Simulation summary

At the r2SCAN level, orthorhombic Ti7VMo4Co4 (Immm) (dopants close together) shows a shortest V–V distance of 3.016 angstrom.